Calculated properties

- ZB indium phosphide, vacant indium site, charge -2, spin 1/2, about C3v symmetry, nucleus: P with 4 In at 2.56 to 2.58 Å, 4.08 Å from the atom with the most spin, mean of 3 alike: hybrid DFT (HSE06) (remark: the isotropic part lacks core polarization) ³¹P A-tensor principal component of least magnitude 20.1 MHz, intermediate-magnitude principal value of the ³¹P hyperfine tensor 20.7 MHz, largest-magnitude eigenvalue of A(³¹P) 64.4 MHz
- zinc-blende gallium phosphide, vacant gallium site complexed with a vacant phosphorus site, charge +2, spin 1, about Cs symmetry, nucleus: P with 4 Ga at 2.36 to 2.38 Å, 6.61 Å from the atom with the most spin, mean of 2 alike: hybrid DFT (HSE06) (remark: the isotropic part lacks core polarization) ³¹P A-tensor principal component of least magnitude 3.62 MHz, intermediate-magnitude principal value of the ³¹P hyperfine tensor 4.07 MHz, largest-magnitude eigenvalue of A(³¹P) 28.8 MHz